Computed values

Compound, Space group, Case, Method, Margin from the conduction edge up to the lowest empty d level by G0W0 from HSE06 [eV]
FeO, "Immm, orthorhombic", start: HSE06, spin-polarised G0W0@HSE06, 1.14
NiMn(CO3)2, "R-3, rhombohedral", start: HSE06, spin-polarised G0W0@HSE06, 0.00
CdFeF4, Cmmm, start: HSE06, spin-polarised G0W0@HSE06, 3.07
Cr(OH)2, "I4_122, tetragonal", start: HSE06, spin-polarised G0W0@HSE06, 1.69
FeVF6, "R-3, rhombohedral", start: HSE06, spin-polarised G0W0@HSE06, 0.00
Cd3Mn2O5, "C2/m, monoclinic", start: HSE06, spin-polarised G0W0@HSE06, 4.65
CrAsO4, "I4_1md, tetragonal", start: HSE06, spin-polarised G0W0@HSE06, 2.04
NiCrO3, "R-3, rhombohedral", start: HSE06, spin-polarised G0W0@HSE06, 0.00
zinc-blende CoO, -, start: HSE06, spin-polarised G0W0@HSE06, 1.71
CoCrF6, "P-1, triclinic", start: HSE06, spin-polarised G0W0@HSE06, 0.00